When a single Ir adatom on Ir(111) with Ge in a quarter of its top layer is calculated with PBEsol (remark: not checked against measurements; the adatom is metastable, as it's lower once it enters or rearranges the surface; the adatom is partly embedded, or the surface buckles under it; the added element's arrangement is assumed), the activation energy for adatom hopping along the easiest direction is 0.505 eV and the barrier for replacement of a surface-layer atom by the adatom (exchange process) is 0.188 eV.
When a single ruthenium adatom on two pseudomorphic layers of Pt on Ru(0001) is calculated with PBEsol (remark: not checked against measurements; the adatom is metastable, as it's lower once it enters or rearranges the surface; the added element's arrangement is assumed), the activation energy for adatom hopping along the easiest direction is 0.186 eV.
We ran r2SCAN+rVV10 on a single molybdenum adatom on two pseudomorphic layers of Nb on Mo(110) (remark: not checked against measurements; the added element's arrangement is assumed) and found that its activation energy for adatom hopping along the easiest direction is 0.275 eV.
When a single Cu adatom on W(110) with Mg in a quarter of its top layer is calculated with RPBE (remark: not checked against measurements; the added element's arrangement is assumed), the activation energy for adatom hopping along the easiest direction is 0.705 eV.
When a single Mo adatom on the Ta(110) surface whose outermost layer is one-quarter Pt is calculated with r2SCAN+rVV10 (remark: not checked against measurements; the added element's arrangement is assumed), the activation energy for adatom hopping along the easiest direction is 1.476 eV and the barrier for replacement of a surface-layer atom by the adatom (exchange process) is 1.306 eV.
When a single Ru adatom on one layer of pseudomorphic Co on Cu(111) is calculated with PBEsol (remark: not checked against measurements; the added element's arrangement is assumed), the activation energy for adatom hopping along the easiest direction is 0.085 eV.
We ran PBEsol on one adsorbed Ir atom on an Rh(110) substrate (remark: the same calculation in r2SCAN+rVV10 missed its lab check on barriers; functionals disagree on its spin) and found that its activation energy for adatom hopping along the easiest direction is 0.759 eV, its Ea for hopping along the second-fastest diffusion direction is 1.941 eV and its barrier for replacement of a surface-layer atom by the adatom (exchange process) is 0.788 eV.
When one Mo atom coadsorbed with 0.25 monolayer of C on Co(0001) is calculated with r2SCAN+rVV10 (remark: not checked against measurements; a lower site may have been missed; the adatom is metastable, as it's lower once it enters or rearranges the surface; it may sink or react before it hops; the added element's arrangement is assumed), the activation energy for adatom hopping along the easiest direction is 0.650 eV.